Computed values

Formula & Symmetry & Case & Method & Remark & Result \\
\hline
In9Al3O2 & P-3m1 & - & PBEsol & - & computed E_gap 0.00 eV \\
Fe3CoPtNi7 & Pmmm & - & EAM (force field) & - & Hill-averaged shear modulus G_H 63.11 GPa; VRH Young's modulus 168.2 GPa; ν_VRH 0.333; polycrystalline longitudinal elastic wave velocity v_l 4.963 km s⁻¹; S-wave velocity of the polycrystalline material 2.485 km s⁻¹; Debye characteristic temperature from elastic data 370.1 K \\
ordered Mg0.25Cd0.25Zn0.25Hg0.25Te & Pmm2 & uniaxially strained by +2% along [010] & PBEsol & - & average volume per atom 32.5 Å^3/atom \\
NaAgC2N2 & R-3m & - & TASK & - & average electron effective mass 0.67 m_e \\
MnCo2Ni9 & I4/mmm & I4/mmm ordered phase, 67% dissimilar pairs & MACE-MPA-0 (machine-learned potential) & - & formation energy -0.03 eV/atom \\
YNi4Cd & F-43m & ε_biax = -1% in the (001) plane & PBEsol & - & average volume per atom 13.7 Å^3/atom \\
Ge3Nb3N4O6 & Amm2 & - & SevenNet-0 (machine-learned potential) & - & bulk elastic modulus 132 GPa \\
SnZrO3 & Amm2 & - & GLLB-SC & - & hole effective mass m_h* harmonically averaged over directions 0.668 m_e \\
CuPd2In2 & P-3m1 & - & vdW-DF2 & doubtful: it includes the strain energy of another functional's geometry & formation energy -0.10 eV/atom \\
LiScSe2 & P3m1 & - & PET-OMat-S (machine-learned potential) & - & softest optical mode frequency at q = 0 (negative if unstable) 103.0 cm^-1 \\
Ni2SnCuIn2 & P3m1 & - & PBEsol & - & theoretical density 8.359 g/cc; average nearest-neighbor distance ⟨d_NN⟩ 2.525 Å; unit-cell parameter a 4.076 Å; length of lattice vector c 7.309 Å; average Sn-site bond length (14 nearest neighbors) 3.185 Å \\
Cs2NbBr6 & C2/m & - & MS-B86bl & - & density of states within about 0.2 eV of the Fermi energy 1.289 states/eV per atom \\